Rb3Br2Cl [#63], constrained to the Cs3Br2Cl lattice | GGA-PBEsol | minimum optical phonon frequency ω_min at the Γ point (imaginary modes negative) 10.84 cm⁻¹ | orientationally averaged electronic relative permittivity ε_r,∞ 2.353 | long-wavelength refractive index n_∞ averaged over polarisation directions 1.534
RhIrW2 [#123] | BEEF-vdW | minimum optical phonon frequency ω_min at the Γ point (imaginary modes negative) 110.1 cm⁻¹